Simulation summary

Crystal & Symmetry & Case & Functional & Remark & Lowest optical phonon at the zone centre (negative if imaginary) [cm⁻¹] \\
\hline
silver lead bromide (Ag2PbBr4) & C2/m, No. 12 & +1.5% biaxial strain in the (010) plane & GFN1-xTB (tight binding) & doubtful: it relaxed to a cell whose proportions differ from the given one's by over 8% & 30.59 \\